Computed values

LaScZn4 (space group F-43m), neutral Zn vacancy, 24-atom cell by r2SCAN+SOC => average DOS within approximately ±0.4 eV of the Fermi level 0.642 states/eV per atom
Ca<sub>2</sub>PtO<sub>4</sub> (space group #55), (100) face, 11.4 Å slab by r2SCAN+rVV10 => surface energy per unit area 2.22 J m⁻²
Sn<sub>5</sub>HgSe<sub>6</sub> (space group #12) by PBEsol => Debye temperature Θ<sub>D</sub> from the average sound velocity 184.6 K
ZrCoC (space group P-62m), (10-10) surface, 10.3 Å film by r2SCAN => net magnetic moment μ 0.33 Bohr magnetons per atom
YIn7 (space group Fm-3m), Ga substituting for In (next to 12 In), 1 in 28 by r2SCAN => average DOS within approximately ±0.4 eV of the Fermi level 0.455 states/eV per atom
MnNi<sub>3</sub>Sn<sub>8</sub> (space group #89) by MACE-MPA-0 (machine-learned potential) => atomic volume 19.7 A^3/atom
ScTaRuIr (space group #216), neutral missing Ta atom (v<sub>Ta</sub>), supercell of 32 atoms by r2SCAN+SOC => average DOS within approximately ±0.4 eV of the Fermi level 0.623 states/eV per atom
Cu<sub>2</sub>CdHfS<sub>4</sub> (space group #42) by TASK => electron effective mass 0.70 mₑ
ZrAu<sub>2</sub>Ga (space group #225) by HSE06 => average band velocity magnitude at E<sub>F</sub> 9.041 10⁵ m/s
AuGeP2 (space group I-42d), neutral P vacancy, 32-atom cell, from the pure elements by r2SCAN+D3(BJ) (remark: doubtful: it includes the strain energy of another functional's geometry) => E<sub>form</sub> 1.34 eV
Ga2AlAs3 (space group I-4m2), Ge substituting for As (next to 2 Al and 2 Ga), under -1.2% of biaxial strain in the (001) plane, 6.67% Ge by PBEsol => a-axis lattice constant 3.963 Å, lattice constant c 17.33 Å, mean dopant-site bond length (CN = 4) 2.428 Å, relative change in volume per atom 0.254 %
VSiSb (space group P4/nmm) by PBEsol => c<sub>33</sub> 261.9 GPa, c<sub>44</sub> 124.6 GPa, Hill-averaged Poisson ratio 0.180, longitudinal wave speed c<sub>L</sub> in a polycrystal 6.527 km/s, S-wave velocity of the polycrystalline material 4.078 km/s, Debye temperature Θ<sub>D</sub> from the average sound velocity 530.5 K